Calculations on CsCl-type CsAu [Pm-3m] with r2SCAN yield a shear modulus of 8.0 GPa, a Young's modulus of 20.2 GPa, a Poisson ratio of 0.26, a density of 7.02 g/cm³, a hydrostatic bulk modulus of 14.0 GPa and a universal anisotropy index of 0.20. In experiments on it, the density is 7.065 g/cm³ (CsCl type). With r²SCAN+rVV10, we obtain for C₆H₆N₄S₄ [No. 15] a gap slope with pressure of -68.5 meV/GPa, a theoretical gap slope with log volume of 0.83 eV, a theoretical least direct gap slope with log volume of 0.71 eV and a hydrostatic bulk modulus of 12.1 GPa.